Relaxed structures from a DFT study of these cases:
- C on O's site with added H near the interface of amorphous Al2O3 on amorphous InGaZn4O7
- C on O's site near the interface of amorphous Al2O3 on amorphous InGaZn4O7

They can include metastable forms and reference structures, such as a clean host or a free molecule. Learned potentials proposed many of the starting structures, and made any amorphous part.

A periodic cell (Al52CGa11HIn11O154Zn44, charge +1), relaxed in r2SCAN:
274
Lattice="11 0 0 0 11 0 0 0 25.5228" pbc="T T T"
Al 3.623 1.358 0.046
Zn 3.572 4.405 0.051
Zn 0.555 1.34 0.203
O 5.527 3.915 0.167
O 8.555 7.75 0.164
Al 10.681 4.583 0.358
Zn 2.236 6.98 0.388
Zn 10.507 7.905 0.442
Zn 5.085 8.638 0.382
Ga 6.639 0.5 0.52
O 6.996 9.729 0.579
In 7.553 5.813 0.664
O 3.204 8.851 0.789
Zn 8.608 2.308 1.416
O 2.984 5.606 1.439
O 6.001 7.199 1.426
O 3.953 1.877 1.703
O 10.414 1.56 1.822
O 6.866 1.371 2.121
O 7.753 3.983 2.058
O 10.845 4.475 2.148
O 0.871 7.604 2.086
In 7.739 8.45 2.12
In 5.696 3.201 2.274
Zn 4.455 6.52 2.384
Zn 1.351 5.696 2.585
O 8.68 6.595 2.554
Zn 2.362 8.899 2.625
Zn 10.697 10.896 2.773
O 9.538 9.355 2.949
Ga 3.045 0.959 3.045
O 1.662 10.682 3.03
Zn 0.318 2.772 3.168
O 4.852 4.873 3.319
Zn 10.479 7.676 3.516
In 8.93 4.815 3.634
O 3.789 7.913 3.619
O 6.953 9.606 3.639
O 2.147 2.426 3.803
O 4.388 10.989 3.827
Zn 6.298 0.636 3.854
O 5.478 2.518 4.384
O 1.943 5.464 4.45
Zn 5.267 8.964 4.418
Ga 8.645 10.025 4.596
O 10.178 3.359 4.705
In 3.416 3.836 4.669
O 10.282 0.172 4.777
Zn 5.725 5.749 4.822
O 0.923 8.381 4.84
O 9.945 6.314 5.019
Zn 2.603 7.3 5.072
Zn 1.041 10.33 5.123
O 7.673 0.459 5.344
O 7.553 5.015 5.272
O 6.348 7.394 5.515
Zn 4.272 0.51 5.71
In 0.362 4.817 5.736
O 8.908 8.656 5.808
Zn 9.414 1.583 5.904
Ga 8.119 6.868 5.879
O 4.63 4.671 6.095
O 2.419 0.197 6.189
In 6.43 3.253 6.179
O 5.087 9.768 6.189
O 1.804 3.54 6.625
In 10.751 7.949 6.58
O 3.244 7.733 6.834
Zn 6.648 10.829 6.894
O 5.372 1.47 7.041
Zn 1.476 1.614 6.987
O 8.179 2.477 7.148
Zn 5.314 8.152 7.186
O 0.561 6.149 7.413
Zn 2.776 9.588 7.445
O 0.76 9.443 7.538
O 10.671 1.468 7.596
O 8.735 6.871 7.699
Zn 4.663 5.133 7.984
O 6.228 4.049 8.221
Zn 2.327 6.77 8.208
O 6.775 9.702 8.44
Zn 9.667 2.866 8.546
Ga 1.941 3.785 8.484
O 5.617 6.787 8.464
Zn 4.218 1.176 8.574
Zn 0.014 10.83 8.631
Zn 6.956 2.339 8.768
Zn 7.303 5.646 8.789
O 2.514 2.063 8.859
Zn 10.223 5.719 8.909
O 3.856 10.282 8.952
O 3.065 5.081 9.084
In 8.339 8.523 9.065
O 0.36 3.978 9.385
O 8.759 4.486 9.359
O 9.488 10.141 9.706
O 2.376 7.693 9.849
O 5.659 1.419 9.943
O 8.506 2.066 10.091
Zn 5.699 10.213 10.063
O 10.44 7.119 10.234
O 1.134 10.905 10.261
Zn 5.522 7.138 10.366
O 7.561 7.127 10.367
In 2.835 9.569 10.694
Ga 8.52 0.379 10.805
In 2.098 1.633 10.946
Ga 1.075 7.228 11.022
Ga 8.357 3.72 11.104
Zn 3.405 5.025 11.179
O 4.769 8.78 11.242
Zn 0.348 4.36 11.33
Ga 5.353 2.5 11.383
O 6.519 3.98 11.432
Zn 10.754 9.928 11.398
O 7.121 10.41 11.392
O 3.61 3.093 11.476
Zn 8.973 6.95 11.69
O 9.572 4.946 11.847
C 4.993 5.923 11.805
O 3.416 0.255 11.869
O 1.656 5.726 12.045
O 0.697 2.638 12.146
O 1.206 8.751 12.053
O 9.731 0.378 12.191
O 9.416 8.624 12.653
O 8.442 2.642 12.864
Zn 4.922 7.91 12.94
Zn 6.461 5.387 12.953
Zn 7.813 9.641 13.017
O 5.594 1.652 13.13
Ga 10.166 1.945 13.102
Al 4.098 0.528 13.435
O 8.051 6.231 13.682
Zn 0.029 8.556 13.68
Zn 9.684 5.248 13.792
Al 1.994 6.03 13.927
O 3.202 7.404 13.925
Ga 7.124 2.363 14.102
Zn 1.57 2.643 14.106
Zn 4.331 3.257 14.078
O 6.418 8.368 14.128
O 0.265 6.654 14.24
O 2.723 4.41 14.254
O 4.267 9.96 14.336
O 0.205 1.202 14.386
O 3.214 1.66 14.37
O 10.542 3.7 14.396
O 6.227 4.027 14.398
O 7.237 10.711 14.59
O 1.299 9.575 14.809
Al 2.917 8.871 14.926
Al 7.611 7.323 15.012
H 4.237 6.341 15.18
Al 5.84 9.81 15.265
Al 0.401 10.95 15.522
O 7.842 1.912 15.768
O 4.333 5.735 15.938
O 9.086 7.76 15.905
O 9.735 10.379 15.927
Al 8.18 0.203 15.976
O 1.868 6.018 16.017
Al 10.75 3.729 16.116
Al 5.997 4.716 16.09
Al 0.217 6.708 16.066
O 4.599 3.331 16.213
Al 2.873 4.396 16.15
O 6.707 6.397 16.186
O 1.479 3.211 16.265
O 5.348 0.183 16.556
O 10.177 5.388 16.622
O 3.213 8.368 16.589
O 6.457 8.938 16.697
O 0.929 0.48 17.037
O 7.48 4.178 17.006
Al 9.752 8.955 16.991
Al 4.84 1.807 17.111
O 0.366 8.206 17.064
O 9.866 2.837 17.282
Al 3.435 6.507 17.448
Al 1.608 1.95 17.542
Al 7.98 2.511 17.55
Al 8.655 5.351 17.608
O 7.769 0.076 17.726
Al 6.417 7.459 17.778
Al 1.939 8.69 17.834
O 3.292 1.534 17.935
O 3.076 4.746 17.906
Al 6.113 10.275 17.994
O 6.176 2.368 18.189
O 5.015 6.513 18.378
O 7.791 6.594 18.532
O 2.397 7.229 18.652
O 9.483 9.45 18.672
O 1.113 2.929 18.925
O 2.257 10.054 18.853
O 5.927 8.812 19.044
O 8.776 1.931 19.15
Al 10.217 3.069 19.144
O 9.221 4.595 19.152
O 5.126 0.165 19.337
Al 8.959 0.165 19.267
Al 3.362 0.366 19.277
Al 2.52 4.188 19.485
Al 5.76 3.103 19.726
O 6.466 4.705 20.045
O 3.955 3.11 20.086
O 1.14 5.292 20.067
Al 5.191 5.936 20.059
Al 10 8.532 20.079
Al 8.178 5.638 20.174
O 0.726 8.428 20.156
O 10.687 0.268 20.259
Al 2.008 6.974 20.356
Al 1.198 10.156 20.438
O 9.302 7.032 20.464
O 3.57 5.584 20.618
Al 5.026 8.654 20.571
O 7.759 10.793 20.558
O 2.457 0.441 20.803
Al 6.123 0.36 20.909
O 10.56 3.024 20.964
O 3.297 8.346 20.986
O 5.916 2.09 21.157
O 5.854 7.165 21.165
Al 0.587 4.367 21.437
Al 10.757 1.425 21.695
O 9.54 9.208 21.662
O 5.289 9.989 21.663
Al 4.253 2.647 21.848
O 2.21 3.76 22.044
O 8.385 5.558 22.034
O 1.831 6.639 22.147
Al 9.03 7.308 22.201
Al 8.406 10.482 22.24
O 0.95 10.093 22.368
O 9.236 1.128 22.527
Al 3.293 5.341 22.512
Al 2.358 0.333 22.601
O 3.973 1.157 22.772
O 4.724 4.1 22.804
Al 2.975 8.078 22.763
O 6.832 0.333 22.972
O 1.077 1.627 22.956
O 10.796 4.815 22.972
O 7.626 7.965 22.988
O 4.215 6.836 23.149
Al 5.976 7.228 23.076
O 10.44 7.5 23.281
O 7.557 3.386 23.393
Al 8.963 4.584 23.35
Al 10.616 9.32 23.387
Al 5.064 10.566 23.396
O 3.256 9.854 23.496
Al 7.897 1.667 23.551
Al 0.821 6.359 23.672
Al 1.656 3.275 23.788
O 8.959 9.955 23.91
Al 6.045 4.229 23.996
O 2.284 5.097 24.09
O 5.749 8.872 24.094
O 6.545 5.892 24.194
O 1.94 7.87 24.235
Al 7.695 8.891 24.56
O 3.044 2.75 24.755
Al 2.119 9.578 25.023
O 5.048 0.416 25.086
O 0.409 3.171 25.12
O 9.074 4.731 25.132
O 0.296 9.544 25.097
O 8.006 1.475 25.275
O 0.34 6.15 25.435
O 2.177 0.332 25.506

A periodic cell (Al52CGa11HIn11O154Zn44, charge +1), relaxed in r2SCAN:
274
Lattice="11 0 0 0 11 0 0 0 25.5228" pbc="T T T"
O 2.193 0.327 0.007
Al 3.635 1.359 0.044
Zn 3.584 4.397 0.05
Zn 0.564 1.334 0.19
O 5.531 3.897 0.17
O 8.574 7.762 0.179
Zn 2.281 6.951 0.344
Al 10.693 4.586 0.35
Zn 10.53 7.908 0.436
Zn 5.099 8.642 0.379
Ga 6.656 0.506 0.517
O 7.016 9.736 0.589
In 7.571 5.825 0.661
O 3.216 8.837 0.788
Zn 8.625 2.315 1.415
O 2.997 5.602 1.445
O 6.013 7.205 1.432
O 3.97 1.875 1.704
O 10.427 1.558 1.822
O 6.885 1.363 2.13
O 7.762 3.985 2.058
O 10.852 4.477 2.141
O 0.864 7.611 2.098
In 7.742 8.455 2.129
In 5.713 3.194 2.271
Zn 4.468 6.521 2.381
Zn 1.35 5.711 2.568
O 8.686 6.601 2.567
Zn 2.368 8.883 2.611
Zn 10.684 10.896 2.771
Ga 3.055 0.951 3.032
O 9.533 9.357 2.981
O 1.665 10.674 3.026
Zn 0.322 2.78 3.161
O 4.872 4.873 3.317
Zn 10.478 7.67 3.522
In 8.929 4.819 3.637
O 3.795 7.905 3.627
O 6.949 9.577 3.678
O 2.151 2.415 3.795
O 4.391 10.978 3.83
Zn 6.311 0.614 3.852
O 5.485 2.499 4.384
O 1.937 5.466 4.442
Zn 5.255 8.954 4.458
In 3.412 3.843 4.633
Ga 8.65 10.01 4.627
O 10.18 3.368 4.699
O 10.288 0.167 4.792
Zn 5.732 5.76 4.826
O 0.935 8.394 4.853
O 9.934 6.329 5.039
Zn 2.611 7.292 5.076
Zn 1.08 10.35 5.062
O 7.551 5.016 5.275
O 7.665 0.431 5.377
O 6.343 7.385 5.592
Zn 4.285 0.536 5.699
In 0.354 4.832 5.732
Zn 9.414 1.568 5.916
Ga 8.125 6.86 5.921
O 8.911 8.657 5.864
O 4.626 4.659 6.067
O 2.425 0.199 6.181
In 6.436 3.244 6.166
O 5.023 9.755 6.229
O 1.779 3.531 6.613
In 10.774 7.992 6.59
O 3.265 7.699 6.84
Zn 6.625 10.783 6.912
Zn 1.463 1.602 6.974
O 5.386 1.452 7.054
O 8.19 2.49 7.141
Zn 5.347 8.138 7.262
O 0.53 6.167 7.414
Zn 2.85 9.585 7.395
O 10.671 1.446 7.607
O 0.833 9.39 7.635
O 8.666 6.843 7.756
Zn 4.642 5.129 7.931
O 6.205 4.041 8.202
Zn 2.272 6.82 8.21
O 6.729 9.595 8.434
Zn 9.674 2.859 8.547
Ga 1.911 3.773 8.462
Zn 4.222 1.182 8.586
O 5.545 6.746 8.573
Zn 0.03 10.811 8.642
Zn 6.96 2.346 8.758
Zn 7.266 5.619 8.817
O 2.52 2.069 8.861
Zn 10.193 5.723 8.91
O 3.036 5.092 9.017
O 3.873 10.27 8.975
In 8.32 8.476 9.153
O 0.343 3.988 9.372
O 8.745 4.472 9.361
O 9.462 10.14 9.689
O 5.67 1.427 9.943
O 2.389 7.641 9.901
O 8.5 2.055 10.082
Zn 5.662 10.201 10.056
O 10.39 7.155 10.218
O 1.131 10.947 10.281
Zn 5.46 7.125 10.452
O 7.48 7.076 10.455
In 2.788 9.567 10.684
Ga 8.486 0.37 10.791
In 2.132 1.666 10.963
Zn 3.351 5.113 10.985
Ga 1.024 7.239 11.043
Ga 8.386 3.705 11.107
Zn 0.361 4.371 11.333
O 4.737 8.724 11.284
Ga 5.366 2.52 11.381
O 3.649 3.199 11.415
O 6.548 3.981 11.416
Zn 10.726 9.973 11.402
O 7.099 10.358 11.355
Zn 8.966 6.962 11.728
O 3.5 0.266 11.793
O 9.58 4.958 11.838
O 1.644 5.739 12.02
C 4.878 5.967 12.044
O 1.164 8.794 12.02
O 0.687 2.639 12.114
O 9.675 0.396 12.193
O 9.403 8.663 12.632
O 8.45 2.679 12.873
Zn 6.593 5.39 12.879
H 4.234 5.658 12.888
Zn 7.798 9.658 13.029
O 5.609 1.673 13.124
Ga 10.165 1.957 13.094
Zn 4.827 8.03 13.072
Al 4.122 0.526 13.394
O 8.094 6.272 13.669
Zn 0.015 8.605 13.681
Zn 9.736 5.279 13.784
O 3.069 7.508 13.839
Al 1.985 6.062 14.004
Ga 7.122 2.439 14.118
Zn 1.555 2.706 14.12
Zn 4.328 3.219 14.13
O 6.424 8.37 14.138
O 2.76 4.434 14.202
O 0.225 6.7 14.195
O 3.163 1.64 14.257
O 4.279 9.953 14.303
O 0.207 1.221 14.361
O 10.582 3.725 14.387
O 6.216 4.097 14.358
O 7.234 10.704 14.601
O 1.278 9.617 14.806
Al 2.883 8.896 14.937
Al 7.642 7.351 15.02
Al 5.837 9.81 15.291
Al 0.405 -0.001 15.525
O 7.828 1.927 15.762
O 1.799 6.009 15.932
O 9.145 7.815 15.863
O 9.745 10.425 15.941
Al 8.178 0.222 15.978
O 4.358 5.704 16.007
Al 0.163 6.749 16.035
Al 10.784 3.783 16.116
Al 2.955 4.467 16.134
Al 5.922 4.802 16.076
O 4.606 3.246 16.155
O 1.519 3.256 16.245
O 6.829 6.41 16.234
O 5.344 0.165 16.561
O 10.125 5.421 16.585
O 3.229 8.413 16.58
O 6.469 8.936 16.71
O 0.945 0.535 17.028
O 7.417 4.181 17
Al 9.785 8.994 16.991
Al 4.858 1.794 17.123
O 0.383 8.217 17.069
O 9.871 2.87 17.249
Al 3.564 6.495 17.433
Al 1.642 1.999 17.522
Al 7.979 2.547 17.541
Al 8.589 5.374 17.563
O 7.774 0.07 17.724
Al 6.46 7.479 17.81
Al 1.969 8.667 17.833
O 3.307 1.543 17.945
O 3.071 4.747 17.92
Al 6.127 10.276 18.001
O 6.185 2.353 18.208
O 5.073 6.548 18.44
O 7.824 6.621 18.572
O 2.467 7.213 18.631
O 9.498 9.453 18.678
O 2.253 10.053 18.84
O 1.116 2.944 18.916
O 8.802 1.932 19.12
Al 10.226 3.086 19.114
O 9.209 4.593 19.107
O 5.985 8.833 19.073
O 5.124 0.159 19.335
Al 8.97 0.17 19.259
Al 3.36 0.359 19.265
Al 2.525 4.191 19.479
Al 5.766 3.11 19.73
O 3.962 3.12 20.099
O 6.486 4.702 20.063
O 1.158 5.303 20.068
Al 5.22 5.937 20.096
O 0.752 8.422 20.14
Al 10.024 8.517 20.073
Al 8.213 5.635 20.166
O 10.698 0.27 20.264
Al 2.047 6.97 20.338
Al 1.207 10.155 20.426
O 9.365 7.005 20.48
O 3.592 5.593 20.64
Al 5.053 8.656 20.578
O 7.773 10.814 20.559
O 2.468 0.436 20.798
Al 6.129 0.363 20.892
O 10.562 3.042 20.95
O 3.323 8.351 20.984
O 5.922 2.088 21.16
O 5.875 7.174 21.195
Al 0.593 4.38 21.431
Al 10.764 1.442 21.68
O 9.543 9.202 21.653
O 5.308 9.996 21.668
Al 4.266 2.647 21.851
O 8.387 5.56 22.036
O 2.209 3.77 22.054
O 1.845 6.648 22.145
Al 9.045 7.308 22.203
Al 8.423 10.493 22.234
O 0.97 10.077 22.364
O 9.25 1.14 22.527
Al 3.303 5.349 22.516
Al 2.368 0.329 22.591
O 3.978 1.161 22.779
O 4.73 4.099 22.817
Al 2.984 8.084 22.756
O 1.083 1.623 22.95
O 6.85 0.335 22.988
O 10.805 4.824 22.972
O 7.647 7.953 23.012
Al 5.989 7.233 23.091
O 4.224 6.845 23.168
Al 8.972 4.587 23.347
O 10.448 7.506 23.292
O 7.567 3.389 23.401
Al 10.632 9.324 23.383
Al 5.081 10.574 23.395
O 3.271 9.858 23.501
Al 7.912 1.67 23.553
Al 0.829 6.365 23.664
Al 1.659 3.274 23.782
O 8.978 9.962 23.905
Al 6.054 4.227 24.002
O 2.297 5.105 24.1
O 5.769 8.88 24.101
O 6.547 5.891 24.214
O 1.946 7.879 24.231
Al 7.717 8.899 24.564
O 3.037 2.746 24.762
Al 2.133 9.579 25.023
O 5.063 0.42 25.091
O 0.408 3.167 25.113
O 9.086 4.741 25.13
O 0.309 9.556 25.099
O 8.024 1.482 25.28
O 0.359 6.152 25.437

A periodic cell (Al52CGa11HIn11O154Zn44, charge +2, net moment 1 μB), relaxed in r2SCAN:
274
Lattice="11 0 0 0 11 0 0 0 25.5228" pbc="T T T"
O 2.194 0.309 0.044
Al 3.632 1.346 0.056
Zn 3.586 4.375 0.054
Zn 0.562 1.321 0.176
O 5.532 3.89 0.175
O 8.574 7.757 0.197
Zn 2.331 6.902 0.284
Al 10.691 4.583 0.355
Zn 10.544 7.902 0.428
Zn 5.103 8.643 0.383
Ga 6.662 0.506 0.506
O 7.014 9.733 0.601
In 7.566 5.828 0.651
O 3.218 8.808 0.786
Zn 8.629 2.324 1.404
O 3.004 5.591 1.454
O 6.026 7.207 1.46
O 3.972 1.87 1.718
O 10.43 1.559 1.827
O 6.894 1.366 2.122
O 7.763 4.002 2.059
O 0.849 7.614 2.11
In 7.75 8.466 2.135
O 10.844 4.48 2.155
In 5.717 3.193 2.263
Zn 4.472 6.51 2.386
Zn 1.347 5.727 2.556
O 8.709 6.634 2.625
Zn 2.362 8.864 2.594
Zn 10.701 10.895 2.757
Ga 3.052 0.944 3.037
O 9.535 9.373 2.996
O 1.67 10.66 3.044
Zn 0.322 2.78 3.16
O 4.869 4.861 3.341
Zn 10.46 7.654 3.515
In 8.932 4.819 3.64
O 3.802 7.899 3.635
O 6.959 9.607 3.705
Zn 6.318 0.606 3.831
O 2.149 2.408 3.812
O 4.396 10.971 3.837
O 5.522 2.468 4.373
O 1.929 5.474 4.447
Zn 5.26 8.941 4.45
In 3.389 3.857 4.636
Ga 8.677 10.005 4.636
O 10.175 3.353 4.717
O 10.3 0.171 4.801
Zn 5.723 5.761 4.843
O 0.932 8.381 4.859
O 9.929 6.32 5.085
Zn 2.612 7.301 5.081
Zn 1.091 10.336 5.067
O 7.545 5.011 5.277
O 7.705 0.45 5.398
O 6.335 7.377 5.629
Zn 4.299 0.534 5.698
In 0.355 4.828 5.741
Zn 9.428 1.561 5.912
Ga 8.123 6.853 5.938
O 8.903 8.658 5.881
In 6.44 3.237 6.135
O 4.631 4.624 6.085
O 2.44 0.204 6.175
O 5.063 9.755 6.215
O 1.796 3.547 6.622
In 10.77 7.974 6.589
O 3.301 7.717 6.85
Zn 6.642 10.772 6.912
Zn 1.491 1.616 6.968
O 5.412 1.444 7.051
O 8.194 2.476 7.134
Zn 5.356 8.159 7.301
O 0.563 6.167 7.429
Zn 2.812 9.592 7.404
O 10.675 1.46 7.567
O 0.814 9.413 7.593
O 8.669 6.841 7.776
Zn 4.669 5.111 7.946
O 6.256 4.038 8.183
Zn 2.314 6.803 8.212
O 6.702 9.532 8.414
Ga 1.945 3.789 8.473
Zn 4.222 1.183 8.573
Zn 9.728 2.864 8.554
O 5.55 6.727 8.602
Zn 0.024 10.818 8.623
Zn 6.979 2.331 8.749
O 2.526 2.071 8.85
Zn 7.292 5.61 8.841
Zn 10.226 5.726 8.915
O 3.864 10.281 8.932
O 3.082 5.089 9.059
In 8.328 8.468 9.178
O 8.785 4.458 9.34
O 0.374 3.986 9.384
O 9.47 10.134 9.664
O 5.69 1.409 9.918
O 2.383 7.665 9.88
O 8.536 2.03 10.041
Zn 5.667 10.213 10.051
O 10.39 7.147 10.235
O 1.124 10.959 10.251
O 7.481 7.039 10.465
Zn 5.484 7.154 10.498
In 2.792 9.589 10.656
Ga 8.52 0.361 10.793
In 2.119 1.675 10.959
Ga 1.039 7.254 11.038
Ga 8.426 3.655 11.084
Zn 3.359 5.072 11.065
O 4.747 8.799 11.219
O 6.59 3.934 11.329
O 7.142 10.328 11.32
Ga 5.385 2.49 11.37
O 3.67 3.177 11.405
Zn 0.375 4.382 11.351
Zn 10.746 9.985 11.409
Zn 8.971 6.957 11.748
O 3.482 0.281 11.779
O 9.579 4.934 11.837
O 1.676 5.751 12.007
O 1.173 8.807 12.013
O 0.692 2.649 12.124
C 4.829 6.031 12.11
O 9.71 0.415 12.182
O 9.406 8.668 12.626
Zn 6.694 5.179 12.829
O 8.427 2.645 12.863
Zn 4.759 8.147 13.031
Zn 7.786 9.646 13.03
O 5.613 1.634 13.094
Ga 10.162 1.977 13.12
H 4.612 5.933 13.19
Al 4.108 0.529 13.381
O 8.051 6.264 13.624
Zn 0.016 8.601 13.684
Zn 9.726 5.29 13.792
O 3.03 7.545 13.848
Al 2.002 6.075 14.017
Ga 7.111 2.356 14.124
Zn 1.556 2.694 14.133
Zn 4.319 3.23 14.123
O 6.399 8.382 14.104
O 2.742 4.429 14.193
O 0.217 6.682 14.182
O 3.172 1.649 14.252
O 4.259 9.96 14.295
O 0.208 1.217 14.368
O 10.531 3.703 14.379
O 6.21 4.038 14.351
O 7.218 10.721 14.588
O 1.252 9.621 14.817
Al 7.601 7.344 14.995
Al 2.857 8.908 14.958
Al 5.822 9.814 15.282
Al 0.377 10.996 15.54
O 7.829 1.911 15.773
O 9.115 7.805 15.829
O 1.795 6.007 15.931
O 9.723 10.408 15.94
Al 8.159 0.203 15.99
O 4.341 5.691 15.99
Al 0.158 6.734 16.029
Al 10.762 3.764 16.109
Al 2.942 4.456 16.133
Al 5.908 4.785 16.075
O 1.501 3.249 16.235
O 4.595 3.241 16.154
O 6.794 6.4 16.203
O 5.335 0.16 16.553
O 10.114 5.409 16.565
O 3.211 8.414 16.591
O 6.463 8.929 16.691
O 0.915 0.537 17.04
O 7.409 4.175 16.994
Al 9.756 8.968 16.982
Al 4.847 1.789 17.125
O 0.359 8.198 17.064
O 9.857 2.867 17.253
Al 3.551 6.489 17.426
Al 1.628 1.995 17.524
Al 7.968 2.541 17.547
Al 8.591 5.355 17.564
O 7.755 0.056 17.731
Al 6.448 7.464 17.792
Al 1.944 8.652 17.845
O 3.293 1.534 17.94
O 3.059 4.738 17.913
Al 6.111 10.263 17.997
O 6.174 2.349 18.208
O 5.065 6.528 18.426
O 7.818 6.612 18.548
O 2.454 7.197 18.631
O 9.485 9.441 18.671
O 2.234 10.047 18.837
O 1.106 2.942 18.915
O 8.792 1.922 19.122
Al 10.217 3.075 19.12
O 9.204 4.586 19.111
O 5.965 8.817 19.059
O 5.11 0.148 19.329
Al 8.96 0.158 19.26
Al 3.345 0.35 19.261
Al 2.516 4.184 19.475
Al 5.757 3.107 19.731
O 3.952 3.117 20.099
O 6.48 4.699 20.062
O 1.152 5.291 20.073
Al 5.212 5.934 20.09
O 0.741 8.412 20.134
Al 10.011 8.512 20.07
Al 8.201 5.629 20.163
O 10.687 0.258 20.266
Al 2.039 6.959 20.339
Al 1.196 10.145 20.425
O 9.34 7.005 20.475
O 3.586 5.59 20.642
Al 5.043 8.652 20.573
O 7.762 10.803 20.561
O 2.458 0.431 20.797
Al 6.117 0.356 20.882
O 10.559 3.03 20.955
O 3.312 8.348 20.981
O 5.912 2.08 21.159
O 5.867 7.171 21.192
Al 0.591 4.366 21.436
Al 10.758 1.429 21.682
O 9.537 9.194 21.657
O 5.302 9.991 21.667
Al 4.255 2.642 21.852
O 8.386 5.551 22.037
O 2.207 3.762 22.067
O 1.838 6.639 22.148
Al 9.036 7.301 22.201
Al 8.413 10.485 22.236
O 0.967 10.065 22.362
O 9.243 1.129 22.527
Al 3.301 5.346 22.518
Al 2.364 0.32 22.588
O 3.971 1.155 22.782
O 4.724 4.093 22.821
Al 2.974 8.085 22.751
O 6.843 0.329 22.998
O 1.076 1.61 22.962
O 10.806 4.814 22.979
O 7.642 7.94 23.021
Al 5.98 7.232 23.09
O 4.215 6.848 23.171
Al 8.972 4.58 23.347
O 10.437 7.498 23.298
O 7.565 3.386 23.405
Al 10.625 9.318 23.38
Al 5.077 10.574 23.395
Al 7.908 1.667 23.549
O 3.266 9.856 23.508
Al 0.816 6.359 23.66
Al 1.654 3.264 23.789
O 8.972 9.953 23.909
Al 6.051 4.222 24
O 2.304 5.105 24.113
O 5.77 8.878 24.109
O 6.531 5.89 24.224
O 1.933 7.878 24.225
Al 7.714 8.891 24.567
O 3.027 2.73 24.775
Al 2.13 9.569 25.028
O 5.061 0.415 25.099
O 0.405 3.162 25.124
O 9.084 4.742 25.134
O 0.305 9.557 25.1
O 8.032 1.481 25.277
O 0.366 6.145 25.444
